{"formula": "rhombohedral SiGe", "sg": "R3m", "case": "+1% biaxial strain in the (11-20) plane, other dimensions held", "xc": "PBEsol", "mean distance to the nearest neighbour [Å]": 2.402, "shortest distance from Ge to its first shell of neighbours [Å]": 2.411, "longest distance from Ge to its first shell of neighbours [Å]": 2.474}
{"formula": "monoclinic Mo2SSe2Te", "sg": "Cm", "case": "+2.4% uniaxial strain along [001], other dimensions held", "xc": "r2SCAN+D3(BJ)", "mean distance to the nearest neighbour [Å]": 2.526, "shortest distance from Te to its first shell of neighbours [Å]": 2.695, "longest distance from Te to its first shell of neighbours [Å]": 2.712}
{"formula": "tetragonal SnCuSrO4", "sg": "I4mm", "case": "on the lattice of CaCuSnO4", "xc": "PBEsol", "mean distance to the nearest neighbour [Å]": 2.044, "mean distance from the Sr site to its 4 nearest neighbours [Å]": 2.380}
{"formula": "tetragonal ZrTi2N3", "sg": "I4/mmm", "case": "on the lattice of Hf2ZrN3", "xc": "PBEsol", "mean distance to the nearest neighbour [Å]": 2.144, "mean distance from the Ti site to its 6 nearest neighbours [Å]": 2.250}
{"formula": "low cristobalite (silicon(IV) oxide)", "case": "+3.6% biaxial strain in the (001) plane, other dimensions held", "xc": "PBEsol", "mean distance to the nearest neighbour [Å]": 1.619, "shortest distance from Si to its first shell of neighbours [Å]": 1.619, "longest distance from Si to its first shell of neighbours [Å]": 1.619}
{"formula": "monoclinic Sn4AgAu3", "sg": "P2/m", "case": "on the lattice of Au3CuSn4", "xc": "PBE", "mean distance to the nearest neighbour [Å]": 2.807, "mean distance from the Ag site to its 8 nearest neighbours [Å]": 2.854}
{"formula": "rhombohedral Zr3Te2S", "sg": "R32", "case": "+1.6% biaxial strain in the (0001) plane, other dimensions held", "xc": "PBE", "mean distance to the nearest neighbour [Å]": 2.834, "shortest distance from Zr to its first shell of neighbours [Å]": 2.814, "longest distance from Zr to its first shell of neighbours [Å]": 2.912}
{"formula": "ZrSnS2Se2", "sg": "Pm", "case": "+3.6% biaxial strain in the (100) plane, other dimensions held", "xc": "PBE+D3(BJ)", "mean distance to the nearest neighbour [Å]": 2.594, "shortest distance from Se to its first shell of neighbours [Å]": 2.652, "longest distance from Se to its first shell of neighbours [Å]": 2.841}